Calculated properties

Within r2SCAN+rVV10, Mg_3 supported on hydroxylated α-Al2O3 (0001) with 15.3 bridging OH/nm² (no chemical reaction with the support) (remark: this method missed its lab check; may include a change of the surface itself; the flat form isn't level) is found to have an E_upright/heaped − E_flat of -0.64 eV.

A Zn atom (bonded to 4 O; 3.37 Å from the defect) at an O vacancy (charge +2; the missing O was bonded to 1 In and 1 Ga; nearest metals In at 2.3 Å, Zn at 2.9 Å, Ga at 3.1 Å, In at 3.2 Å and In at 3.3 Å) in amorphous InGaZnO4 cooled from the melt at 3 K/ps was studied in LAK on r2SCAN geometries (remark: such values missed their lab check; a learned potential made the glass; includes a lasting rearrangement of the glass), where its ⁶⁷Zn quadrupole coupling constant (C_Q) equals -20.8 MHz.

Within CCSD(T) with measured sublimation enthalpies and rev-vdW-DF2's formation energy of the solid, the reaction of WF6(g) with 7/2 SiH4(g) to give WSi2(s), 3/2 SiF4(g) and 7 H2(g) is found to have a change in enthalpy on reaction, ΔH, at 298 K of -8.02 eV.

Within PBEsol ΔSCF on r2SCAN+rVV10 geometries, a Cl atom (in Cl2Zr; bonded to Zr, and to Si of the surface) of reacted ZrCl4 (split into Cl2Zr (on N and Si) and 2 × Cl (on Si)) on bare β-Si3N4(10-10) (coverage 0.76 per nm²) (remark: not checked against measurements; other products may be lower) is found to have an EB(Cl 2p3/2) − EB(Cl 2p3/2, Cl bonded to Zr in ZrCl4 gas) of 0.45 eV.